First-principles data

Within r2SCAN+rVV10 shifted to the HSE06 gap, C₁₂H₁₈N₂S₄ (P2₁/c) is found to have a direct-transition absorption onset at α = 1 × 10⁴ cm⁻¹ of 4.93 eV, a computed optical absorption onset relative to E_g of 0.05 eV, a direct-transition absorption onset at α = 10 × 10⁴ cm⁻¹ of 5.20 eV, an absorption coefficient at 589 nm from direct transitions of 0.00 per μm and an ideal PCE at 0.5 μm absorber thickness (direct transitions only) of 0.0 %.
Cu(HSeO₃)₂·2H₂O (P2₁/c) was studied in r2SCAN+rVV10 shifted to the HSE06 gap, where its direct-transition absorption onset at α = 1 × 10⁴ cm⁻¹ equals 4.07 eV, its computed optical absorption onset relative to E_g equals 0.02 eV, its direct-transition absorption onset at α = 10 × 10⁴ cm⁻¹ equals 4.19 eV, its absorption coefficient at 589 nm from direct transitions equals 0.00 per μm and its ideal PCE at 0.5 μm absorber thickness (direct transitions only) equals 0.0 %.
C10H7Br3N2O (P-1) was studied in r2SCAN+rVV10 shifted to the HSE06 gap, where its direct-transition absorption onset at α = 1 × 10⁴ cm⁻¹ equals 3.04 eV, its computed optical absorption onset relative to E_g equals 0.03 eV, its direct-transition absorption onset at α = 10 × 10⁴ cm⁻¹ equals 3.08 eV, its absorption coefficient at 589 nm from direct transitions equals 0.00 per μm and its ideal PCE at 0.5 μm absorber thickness (direct transitions only) equals 4.1 %.
Rb5Fe3O6 (I-42d) was studied in r2SCAN+U shifted to the HSE06 gap, where its direct-transition absorption onset at α = 1 × 10⁴ cm⁻¹ equals 3.71 eV, its computed optical absorption onset relative to E_g equals 0.83 eV, its direct-transition absorption onset at α = 10 × 10⁴ cm⁻¹ equals 3.82 eV, its absorption coefficient at 589 nm from direct transitions equals 0.00 per μm and its ideal PCE at 0.5 μm absorber thickness (direct transitions only) equals 0.5 %.